{"formula": "PbSn3Te4", "sg": "Pm-3m, cubic", "xc": "r2SCAN+rVV10", "shear modulus [GPa]": 29, "Young's modulus [GPa]": 72}
{"formula": "Co2Cr3O12", "sg": "Pbcn, orthorhombic", "xc": "r²SCAN", "shear modulus [GPa]": 64, "Young's modulus [GPa]": 154}
{"formula": "TiPtSi", "sg": "F-43m", "xc": "r²SCAN", "shear modulus [GPa]": 78, "Young's modulus [GPa]": 203}
{"formula": "Mg3Te2Se", "sg": "Cc, monoclinic", "xc": "r2SCAN+rVV10", "shear modulus [GPa]": 14, "Young's modulus [GPa]": 39}